Computed values

r2SCAN+rVV10 run on (110) ZnF2, top Zn atom (originally bonded to 5 F) carrying 1 H (the surface has 1 F fewer), 1.65 nm² surface cell (remark: a state may be metastable) finished: Bader charge q of the zinc atom = 1.38 e, outward movement of the Zn atom = -0.41 angstrom, shortest surface bond of the Zn atom = 2.02 angstrom, number of surface atoms still bonded to the Zn atom = 4
r2SCAN+rVV10 run on clean wurtzite ZnO(10-10) surface, top Zn atom (originally bonded to 3 O) carrying 1 dmae (the surface has 1 H on its O atoms; dmae = 2-dimethylaminoethoxide), 1.34 nm² surface cell finished: Bader charge q of the zinc atom = 1.28 e, overall QTAIM (Bader) charge of the ligands = -0.58 e, outward movement of the Zn atom = 0.48 angstrom, shortest surface bond of the Zn atom = 1.91 angstrom, number of surface atoms still bonded to the Zn atom = 3
r2SCAN+rVV10 run on ZnCl2(100) (δ polymorph), top Zn atom (originally bonded to 4 Cl) carrying 2 CH3 (the surface has 2 Cl fewer), 1.82 nm² surface cell (remark: a state may be metastable) finished: Bader charge q of the zinc atom = 1.04 e, overall QTAIM (Bader) charge of the ligands = -0.75 e, outward movement of the Zn atom = 0.26 angstrom, shortest surface bond of the Zn atom = 2.33 angstrom, number of surface atoms still bonded to the Zn atom = 2
r2SCAN+rVV10 run on clean GaN(10-10), neutral Zn atom on Ga's site, 1.32 nm² cell (remark: a carrier lies partly on the slab's underside) finished: Bader charge of the Zn atom (in the top atomic layer) = 1.12 e, Bader charge of the Zn atom (in the second atomic layer) = 1.17 e, Bader charge of the Zn atom (in the third atomic layer) = 1.10 e, Bader charge of the Zn atom (in the fourth atomic layer) = 1.14 e, Bader charge of the Zn atom (in the sixth atomic layer) = 1.14 e